Compound, Space group, System, Theory, Voronoi spin population of the atom [electrons], s-orbital spin population in the atom's PAW sphere [electrons], d-orbital spin population in the atom's PAW sphere [electrons]
4H-SiC, P63mc, "Mg_Si-C_i associate, 4H polytype, charge -1, spin 1/2, on the quasi-cubic site of Si, about Cs symmetry, nucleus: Si with 4 C at 1.82 to 1.91 Å, 3.28 Å from the atom with the most spin, mean of 2 alike", HSE06, 0.006, 0.001, 0.001